Simulation summary

aqueous [Ru(C4H5O4)(OH)(H2O)4]⁺, octahedral, doublet, ligand bound by 1 carboxyl O, protonated at carboxyl O; ligand, in any protonation state: succinate / ωB97M-V/SMD//B3LYP-D4 with 12 explicit outer waters / intrinsic atomic orbital charge summed over the explicit outer waters 0.32 e
aqueous [Mg(C4H4O6)(H2O)5], octahedral, singlet, ligand bound by 1 carboxyl O, protonated at alcohol O ×2; ligand, in any protonation state: L-tartrate / ωB97M-V/SMD//B3LYP-D4 with 12 explicit outer waters / intrinsic atomic orbital charge summed over the explicit outer waters -0.07 e
[Zr(NH2O)(OH)3(H2O)2](aq), pentagonal bipyramidal, singlet, ligand bound by 1 O on N and 1 amine N; ligand, in any protonation state: hydroxylamine / ωB97M-V/SMD//B3LYP-D4 with 12 explicit outer waters / intrinsic atomic orbital charge summed over the explicit outer waters -0.17 e
[Cu(C4H4O4)(H2O)5](aq), octahedral, doublet, ligand bound by 1 carboxyl O; ligand, in any protonation state: succinate / ωB97M-V/SMD//B3LYP-D4 with 12 explicit outer waters / intrinsic atomic orbital charge summed over the explicit outer waters 0.09 e
aqueous [Co(C2H7O7P2)(H2O)4]⁺, octahedral, quartet, ligand bound by 2 phosphoryl O, protonated at alcohol O and phosphoryl O ×3; ligand, in any protonation state: 1-hydroxyethane-1,1-diphosphonate / ωB97M-V/SMD//B3LYP-D4 with 12 explicit outer waters / intrinsic atomic orbital charge summed over the explicit outer waters 0.42 e
[CrF3(OH)2(H2O)]²⁻(aq), S = 3/2 state in an octahedral environment / ωB97M-V/SMD//B3LYP-D4 with 12 explicit outer waters / intrinsic atomic orbital charge summed over the explicit outer waters -0.61 e
[Cd(C6H5O7)(H2O)5]- in aqueous media, capped trigonal prismatic, singlet, ligand bound by 1 alcohol OH and 1 carboxyl O, protonated at coordinated alcohol O; ligand, in any protonation state: citrate / ωB97M-V/SMD//B3LYP-D4 with 12 explicit outer waters / intrinsic atomic orbital charge summed over the explicit outer waters -0.18 e
aqueous [Al(C2H3O2)3(H2O)3], octahedral, singlet, ligand bound by 3 carboxyl O; ligand, in any protonation state: acetate / ωB97M-V/SMD//B3LYP-D4 with 12 explicit outer waters / intrinsic atomic orbital charge summed over the explicit outer waters 0.05 e
[Ag(NO3)(H2O)3](aq), tetrahedral, singlet, ligand bound by 1 O; ligand, in any protonation state: nitrate / ωB97M-V/SMD//B3LYP-D4 with 12 explicit outer waters / intrinsic atomic orbital charge summed over the explicit outer waters 0.09 e
[NbOCl(OH)4]²⁻(aq), singlet state, octahedral geometry / ωB97M-V/SMD//B3LYP-D4 with 12 explicit outer waters (remark: a species often fell apart among outer waters) / intrinsic atomic orbital charge summed over the explicit outer waters -0.51 e
aqueous-phase [AuBr(H2O)3]2+, singlet, square-planar structure / ωB97M-V/SMD//B3LYP-D4 with 12 explicit outer waters / intrinsic atomic orbital charge summed over the explicit outer waters 0.82 e
[Fe(NH3)2(H2O)4]³⁺ dissolved in water, octahedral coordination, spin sextet / ωB97M-V/SMD//B3LYP-D4 with 12 explicit outer waters / intrinsic atomic orbital charge summed over the explicit outer waters 0.72 e
aqueous [Al(C6H4O2)(OH)(H2O)3], octahedral, singlet, ligand bound by 2 phenolic O; ligand, in any protonation state: catecholate / ωB97M-V/SMD//B3LYP-D4 with 12 explicit outer waters / intrinsic atomic orbital charge summed over the explicit outer waters 0.01 e
[FeF3(OH)(H2O)2]- in aqueous media, octahedral coordination, spin sextet / ωB97M-V/SMD//B3LYP-D4 with 12 explicit outer waters / intrinsic atomic orbital charge summed over the explicit outer waters -0.16 e
[CuF(OH)(H2O)3](aq), square pyramidal, doublet / ωB97M-V/SMD//B3LYP-D4 with 12 explicit outer waters / intrinsic atomic orbital charge summed over the explicit outer waters -0.05 e
[Ga(C10H12N2O8)]- in aqueous media, octahedral, singlet, ligand bound by 2 amine N and 4 carboxyl O; ligand, in any protonation state: ethylenediaminetetraacetate / ωB97M-V/SMD//B3LYP-D4 with 12 explicit outer waters (remark: a structure keeps a stray imaginary mode) / intrinsic atomic orbital charge summed over the explicit outer waters -0.47 e
[SiO(C3H4O3)(OH)2]²⁻(aq), tetrahedral, singlet, ligand bound by 1 alcohol O; ligand, in any protonation state: L-lactate / ωB97M-V/SMD//B3LYP-D4 with 12 explicit outer waters / intrinsic atomic orbital charge summed over the explicit outer waters -0.62 e
[Ta(C4H3O6)(OH)3]- in aqueous media, octahedral, singlet, ligand bound by 1 alcohol O and 2 carboxyl O, protonated at alcohol O; ligand, in any protonation state: L-tartrate / ωB97M-V/SMD//B3LYP-D4 with 12 explicit outer waters / intrinsic atomic orbital charge summed over the explicit outer waters -0.17 e
aqueous [Ce(O2)(H2O)6]²⁺, dodecahedral, singlet, ligand bound by 2 O; ligand, in any protonation state: peroxide / ωB97M-V/SMD//B3LYP-D4 with 12 explicit outer waters / intrinsic atomic orbital charge summed over the explicit outer waters 0.57 e
aqueous [In(C3H4N2)(H2O)5]³⁺, octahedral, singlet, ligand bound by 1 ring N, protonated at ring N; ligand, in any protonation state: pyrazole / ωB97M-V/SMD//B3LYP-D4 with 12 explicit outer waters / intrinsic atomic orbital charge summed over the explicit outer waters 0.82 e
[Zr(NO2)(OH)3(H2O)2](aq), octahedral, singlet, ligand bound by 1 O; ligand, in any protonation state: nitrite / ωB97M-V/SMD//B3LYP-D4 with 12 explicit outer waters / intrinsic atomic orbital charge summed over the explicit outer waters 0.17 e
aqueous [ZrF2(H2O)6]²⁺, dodecahedral, singlet / ωB97M-V/SMD//B3LYP-D4 with 12 explicit outer waters / intrinsic atomic orbital charge summed over the explicit outer waters 0.69 e
aqueous [Al(C3H7NO2)(OH)(H2O)4]²⁺, octahedral, singlet, ligand bound by 1 carboxyl O, protonated at amine N; ligand, in any protonation state: L-alaninate / ωB97M-V/SMD//B3LYP-D4 with 12 explicit outer waters / intrinsic atomic orbital charge summed over the explicit outer waters 0.46 e
aqueous [Cu(P2O7)(H2O)3]²⁻, square pyramidal, doublet, ligand bound by 2 phosphoryl O; ligand, in any protonation state: pyrophosphate / ωB97M-V/SMD//B3LYP-D4 with 12 explicit outer waters / intrinsic atomic orbital charge summed over the explicit outer waters -0.53 e
monocation [Al(C3H2O4)(H2O)4]⁺ in water solution, octahedral, singlet, ligand bound by 2 carboxyl O; ligand, in any protonation state: malonate / ωB97M-V/SMD//B3LYP-D4 with 12 explicit outer waters / intrinsic atomic orbital charge summed over the explicit outer waters 0.55 e
monocation [Cu(C2HO4)(H2O)5]⁺ in water solution, octahedral, doublet, ligand bound by 1 carboxyl O, protonated at carboxyl O; ligand, in any protonation state: oxalate / ωB97M-V/SMD//B3LYP-D4 with 12 explicit outer waters / intrinsic atomic orbital charge summed over the explicit outer waters 0.35 e
aqueous-phase [Bi(C6H5N3)(OH)(H2O)6]2+, dodecahedral, singlet, ligand bound by 1 ring N, protonated at ring N; ligand, in any protonation state: benzotriazole / ωB97M-V/SMD//B3LYP-D4 with 12 explicit outer waters / intrinsic atomic orbital charge summed over the explicit outer waters 0.36 e
monocation [SnF(H2O)3]⁺ in water solution, seesaw geometry, singlet state / ωB97M-V/SMD//B3LYP-D4 with 12 explicit outer waters / intrinsic atomic orbital charge summed over the explicit outer waters 0.42 e
aqueous [Ru(CH3N5)(OH)(H2O)4]²⁺, octahedral, doublet, ligand bound by 1 ring N, protonated at ring N; ligand, in any protonation state: 5-aminotetrazolate / ωB97M-V/SMD//B3LYP-D4 with 12 explicit outer waters / intrinsic atomic orbital charge summed over the explicit outer waters 0.58 e
[MoF6]- in aqueous media, octahedral, S = 1/2 / ωB97M-V/SMD//B3LYP-D4 with 12 explicit outer waters / intrinsic atomic orbital charge summed over the explicit outer waters -0.11 e
[Y(NH2OH)(H2O)7]³⁺ dissolved in water, square antiprismatic, singlet, ligand bound by 1 O on N, protonated at amine N; ligand, in any protonation state: hydroxylamine / ωB97M-V/SMD//B3LYP-D4 with 12 explicit outer waters / intrinsic atomic orbital charge summed over the explicit outer waters 0.67 e
[In(C6H5O7)(OH)(H2O)2]- in aqueous media, octahedral, singlet, ligand bound by 1 alcohol OH and 2 carboxyl O, protonated at coordinated alcohol O; ligand, in any protonation state: citrate / ωB97M-V/SMD//B3LYP-D4 with 12 explicit outer waters / intrinsic atomic orbital charge summed over the explicit outer waters -0.23 e